| Compound | Symmetry | Method | Result |
|---|---|---|---|
| Ba3YMg4 | P4/mmm | r2SCAN meta-GGA | wavelength (dip in reflectance) 630 nm; reflectance (dip in reflectance) 47 % |
| HfSc₅Sb₆ | C2/m | r2SCAN+rVV10 | mean Bader basin volume (Sc) 12.2 Å³; mean Bader basin volume (Hf) 16.0 Å³; mean Bader basin volume (Sb) 37.0 Å³ |